Simulation summary

r2SCAN on HSE06 geometries gives a vacancy on the oxygen sublattice next to oxygen-site fluorine (V_O–F_O) in ferroelectric orthorhombic hafnium(IV) oxide (charge 0, spin 1/2, on the O site with 3 Hf at a mean 2.10 Å and the O site with 4 Hf at a mean 2.18 Å, about C1 symmetry, nucleus: Hf with 6 O at 2.03 to 2.23 Å, 3.35 Å from the atom with the most spin) (remark: hardly checked against measurements for such a metal; the electron may be partly the host's own; the orbital term is left out, and may be large; the isotropic part lacks core polarization) an A_iso(¹⁷⁷Hf) of 73.0 MHz and a ¹⁷⁷Hf dipolar HFC A_dip (A∥ = A_iso + 2A_dip) of 5.78 MHz. r2SCAN on r2SCAN+rVV10 geometries gives a surface O atom (bonded to H and Ge, and to Zr of the adsorbate; 0.1 Å above the adsorbate-free surface's top heavy atom) beside reacted ZrCl4 (split into Cl3HOZr (with OH from the slab, on O) and Cl (on Ge)) on Ge(100)-(2×1) with one OH and one H coadsorbed on each dimer in a non-alternating arrangement along the row (surface coverage 0.78 nm⁻²) (remark: other products may be lower) an atoms-in-molecules (AIM) charge on O in the ground state of -1.30 e and a final-state partial charge on O from Bader analysis, including the charge of the core hole of -0.91 e. HISS predicts that interstitial H near the interface of Hf0.5Zr0.5O2/SiO2 on Si(001) (3.1 Å into the amorphous Hf0.5Zr0.5O2 from interface 2, the first interface of SiO2 with Hf0.5Zr0.5O2, bonded to 1 O at charge +1, bonded to 2 Hf + 1 Zr at charge -1) (remark: one site in one model; a metastable level in HSE06; the H stays a proton, with its electrons on the stack's own atoms; the same calculation in HSE06 missed its lab check) has a 0/-1 CTL with respect to the VBM of Si of 1.00 eV. rev-vdW-DF2 predicts that interstitial C in the subsurface of Ni/Si-terminated NiSi(010) (lattice setting b < a < c, 1.7 × 10¹⁴ C atoms/cm², most stable site at depth 2.15–4.3 Å) (remark: metastable, as a structure with a displaced host atom lies lower) has a maximum displacement of the host atoms of 0.67 Å and an energy cost of distorting the host lattice of 1.11 eV.